Computed values

Ga1 S15 Se3 Ta1 W8 (P3m1, no. 156) | r2SCAN+rVV10 | bulk modulus B0: 43 GPa
Gd16 Mn1 O40 Si7 (P1, no. 1) | r2SCAN | cell volume per atom: 13.1 Å3/atom
Co1 N2 Si1 (Pna21, no. 33) | r2SCAN+rVV10 | shear modulus G: 108 GPa | Young's modulus E: 279 GPa
Ti5Ta4Sn4C6 (P3m1) | PBEsol | magnetization M: 0.00 μB per atom
GdLu2Al5O12 (I41/acd) | HSE06 | calculated band gap: 6.28 eV
Ba1 Li2 O2 (P4/mbm, no. 127), (001) face | r2SCAN (remark: the crystal distorts in a learned potential) | ionization energy (IE) calculated with a semilocal XC functional: 2.58 eV | semilocal EA: -0.29 eV
Ce2OsIr3 (R-3m) | r2SCAN (remark: the magnetic order is undecided) | maximum local magnetic moment: 0.37 Bohr magnetons | saturation magnetic polarisation Js: 0.13 T | Fermi-level spin polarization magnitude: 23 % | min(E_non-FM) − EFM: 3.1 meV per magnetic atom
Ba1 C2 Ge1 (Cmcm, no. 63) | r2SCAN | heat of formation: -0.39 eV atom⁻¹